Computed values

- HgZnTe2 (space group P3m1), on the lattice of CdZnTe2: GGA-PBEsol mean NN distance 2.680 Å, average distance from the Hg site to its 4 nearest neighbors 2.785 Å
- wurtzite GaN (space group P63mc), +1.5% shear strain between [1-100] and [0001]: GGA-PBEsol mean NN distance 1.943 Å, minimum first-shell distance around Ga 1.942 Å, maximum first-shell Ga–neighbour separation r_max 1.952 Å
- hexagonal LiCdC12 (space group P6/mmm): GGA-PBE mean NN distance 1.704 Å, unit-cell parameter a 4.296 Å
- rock-salt ScN (space group Fm-3m), -3.6% uniaxial strain along [110], other dimensions held: GGA-PBEsol mean NN distance 2.193 Å, minimum first-shell distance around Sc 2.193 Å, maximum first-shell Sc–neighbour separation r_max 2.233 Å